DFT results

| crystal | symmetry | case | method | result | measured |
|---|---|---|---|---|---|
| Ti3O | P6222 | - | r2SCAN | bulk modulus 164 GPa | - |
| BaBeSiO2F4 | No. 11 | - | HSE06 | calculated least direct gap 7.41 eV | - |
| Fe6GaGe | No. 225 | - | r2SCAN | volume 12.1 Å³ per atom | - |
| Mg2Zr3N5 | No. 65 | (010) face | r2SCAN | surface energy 1.40 J/m² | - |
| Zn2NiO4 | No. 91 | - | HSE06 | calculated band gap 2.20 eV | - |
| Ru2GaGe | Fm-3m | face: (3 2 0) | r2SCAN | mean surface energy of the equilibrium shape 1.69 J/m²; flatness of the equilibrium shape 1; elongation of the equilibrium shape 1; sphericity of the equilibrium shape 0.92; formation energy of a 5 nm particle -0.117 eV per atom; share of the equilibrium shape on {320} 0.0 % | - |
| La4Ru11Rh4GeAs48 | No. 148 | - | r2SCAN | volume 18.6 Å³ per atom | - |
| Nd3Ni2In2Sn5 | No. 65 | (151) face, no spin | r2SCAN | work function 3.89 eV | - |
| Bi12In19GaO48 | C2 | no spin | r2SCANh | calculated least direct gap 3.83 eV; density 7.86 g/cm³ | - |
| Bi3TiF13 | No. 63 | - | r2SCAN | net moment 0.00 μB per atom | - |
| monazite-type BiPO4 | - | - | r2SCAN | density 6.79 g/cm³; energy above competing phases -88 meV/atom; cohesive energy 4.93 eV/atom | BiPO4 (P21/m): density = 6.323 g/cm³ |
| Sr2Ce2O5 | No. 55 | elements: metals | r2SCAN | energy of the cheapest swap of two unlike atoms 0.04 eV | - |
| CrFePt2 | No. 123 | neutral V_Fe | r2SCAN | change of the net moment by a vacancy 2.64 μB | - |
| Rb6Cu3Mn2TaSe4S8 | No. 70 | (012) face | r2SCAN | surface energy 0.21 J/m² | - |
| CuBe3AlO5 | No. 186 | - | r2SCAN+U | density 4.09 g/cm³; energy above competing phases 11 meV/atom | - |
| CrHf2N4 | R3m | - | r2SCAN | shear modulus 100 GPa; Young's modulus 260 GPa | - |